* C interstitial near the nitrided SiO2–4H-SiC(11-20) interface, 0.9 Å into the 4H-SiC from interface 2, bonded to 1 C + 2 Si at charge +2, bonded to 4 Si at charge -2: r²SCAN (remark: one site in one model; a metastable level in HSE06; the defect moves or rebonds away from this site; not converged with the cell's size; the same calculation in HSE06 missed its lab check) (0/-1) charge transition level above the VBM of 4H-SiC 1.98 eV, (-1/-2) charge transition level above the VBM of 4H-SiC 1.57 eV